Compound; Symmetry; Theory; Result
PmMg; Pm-3m; r²SCAN; "ρ 4.85 g cm⁻³; formation energy with respect to competing phases -18 meV/atom; N(E_F) 1.11 per eV per atom"
Pd2BaS3; P21/m; r²SCAN+rVV10; "ρ 5.27 g cm⁻³; formation energy with respect to competing phases 97 meV/atom; cohesive energy of the solid 4.41 eV atom⁻¹"
Li2CdGeS4; Pmn21; r²SCAN; "ρ 3.18 g cm⁻³; formation energy with respect to competing phases -11 meV/atom; cohesive energy of the solid 3.49 eV atom⁻¹"
GeTe2; I-42d; r²SCAN+rVV10; "ρ 5.34 g cm⁻³; formation energy with respect to competing phases 24 meV/atom; cohesive energy of the solid 3.02 eV atom⁻¹"
RuPuB4; Cmmm; r²SCAN; "ρ 10.48 g cm⁻³; formation energy with respect to competing phases -53 meV/atom; cohesive energy of the solid 6.33 eV atom⁻¹; N(E_F) 0.34 per eV per atom"
Ta5Se2; I4/mmm; r²SCAN+rVV10; "ρ 13.42 g cm⁻³; formation energy with respect to competing phases 0 meV/atom; cohesive energy of the solid 7.19 eV atom⁻¹; N(E_F) 0.59 per eV per atom"
Al4Mn3; Immm; revTPSS; "ρ 4.96 g cm⁻³; N(E_F) 0.34 per eV per atom"
FeMnB; C2/m; r²SCAN; "ρ 7.14 g cm⁻³; formation energy with respect to competing phases 88 meV/atom; cohesive energy of the solid 4.92 eV atom⁻¹; N(E_F) 0.39 per eV per atom"